Computed values

compound & symmetry & case & functional & remark & surface energy per unit area [J/m2] \\
\hline
Ba$_{2}$MnCd$_{2}$As$_{2}$O$_{2}$(114) slab & I4/mmm & - & r2SCAN & - & 0.64 \\
Mg$_{2}$Ge$_{2}$AsP$_{3}$(201) slab & C2 & - & r2SCAN & - & 0.84 \\
HoGaO$_{3}$(001) slab & Pnma & - & r²SCAN+rVV10 & - & 1.87 \\
Sr$_{5}$Ag$_{2}$O$_{8}$(103) slab & Immm & - & r2SCAN & - & 0.89 \\
Y$_{2}$Ti$_{2}$Co$_{15}$(0001) slab & R$\bar{3}$m & - & r2SCAN & - & 2.17 \\
MgBeTe$_{2}$(114) slab & I$\bar{4}$2d & - & r²SCAN+rVV10 & - & 0.65 \\
Ca$_{2}$Au$_{7}$Al$_{3}$(100) slab & P2/m & another termination & r2SCAN & - & 0.89 \\
V$_{6}$Mo(41$\bar{5}$0) slab & R$\bar{3}$ & - & r2SCAN & - & 2.93 \\
Pt$_{5}$InP(001) slab & P4/mmm & - & r2SCAN & - & 1.40 \\
ZrPdSb(210) slab & Pnma & - & PBEsol & - & 1.16 \\
Hg2Cd2ZnTe5 & C2 & (22-3) surface & r²SCAN+rVV10 & - & 0.34 \\
Y$_{3}$AlS$_{6}$(010) slab & Pnnm & - & r2SCAN & - & 0.86 \\
Zr4CuAl & I422 & (332) surface & r2SCAN & - & 1.83 \\
monoclinic copper germanium sulphide(110) slab & - & - & r²SCAN+rVV10 & - & 0.61 \\
As$_{2}$TeSe$_{2}$(40$\bar{1}$) slab & C2/m & - & r²SCAN+rVV10 & - & 0.28 \\
pyrochlore scandium digermanate(100) slab & - & - & r2SCAN & - & 2.25 \\
YCu$_{4}$Zn$_{2}$(112) slab & I4/mmm & - & r2SCAN & - & 1.43 \\
BaZnBiAs(101) slab & I4/mmm & - & r²SCAN+rVV10 & - & 0.63 \\
LaPd$_{2}$O$_{4}$(100) slab & I4$_{1}$/a & - & r2SCAN & - & 1.45 \\
Ba2Cu3Sn5 & Ibam & (211) surface & r2SCAN & - & 0.65 \\
HgCdTeSe & R3m & (01-15) surface & r²SCAN+rVV10 & - & 0.42 \\
CaCu$_{2}$Si$_{2}$(101) slab & I4/mmm & - & PBEsol & - & 1.36 \\
YIr2Si2 & I4/mmm & (103) surface & r2SCAN & - & 1.87 \\
Hf$_{3}$Zr(10$\bar{1}$0) slab & P6$_{3}$/mmc & - & r2SCAN & - & 1.96 \\
ZrCuSiAs-type LaMnAsO(114) slab & - & - & r2SCAN & perhaps lowered by a distortion & 1.45 \\
Bi$_{2}$GeO$_{5}$(401) slab & Cmc2$_{1}$ & - & r²SCAN+rVV10 & may be polar & 1.05 \\
Gd2RhIr & Fm-3m & (211) surface & r2SCAN & - & 1.45 \\
Y3Te2Se2 & C2/m & (101) surface & r²SCAN+rVV10 & - & 0.64 \\
W3NiB3 & Cmcm & (010) surface, no spin & r2SCAN & - & 3.54 \\
CaBeTe2 & I-42d & (211) surface & r2SCAN & perhaps lowered by a distortion & 0.34 \\
tolovkite (IrSbS) & P2$_{1}$3 & (100) slab & r2SCAN & - & 1.25 \\
barium copper tin selenide(10$\bar{1}$1) slab & P3$_{1}$21 & - & r2SCAN & may be polar & 0.43 \\